Calculated properties

When Be<sub>2</sub>BO<sub>3</sub>H (R-3c) (ε<sub>biax</sub> = +1.5% in the (0001) plane) is calculated with r2SCAN+rVV10, the effective mass of electrons is 1.34 m₀.

When TiZr<sub>4</sub>LiGe<sub>4</sub> (P4/m) is calculated with GGA-PBEsol, the volume per atom is 18.0 Å^3/atom.